Cd<sub>3</sub>SSe<sub>2</sub> [P31m], point defect As<sub>Se</sub> (site 2 of 2), 1 out of 12 | RS-DDH | calculated largest gap near E<sub>F</sub>: 0.979 eV
AuLaBaTe<sub>3</sub> [P2<sub>1</sub>/m], point defect Ba<sub>La</sub><sup>0</sup>, 24-atom supercell, elemental reference states | HSE06 (remark: doubtful: it includes the strain energy of another functional's geometry) | energy of formation: 1.65 eV
WHfSi [Pnma] | r2SCAN | unit-cell parameter a: 6.902 Å | lattice constant b: 3.503 Å | lattice constant c: 8.149 Å | theoretical density: 13.16 g/cm3 | average nearest-neighbor distance: 2.579 Å | minimum interatomic distance: 2.514 Å
ordered PbS<sub>0.75</sub>Se<sub>0.25</sub>(0 0 1) surface [P2<sub>1</sub>/m], film thickness 11.9 Å | LDA | electron affinity (EA): 3.62 eV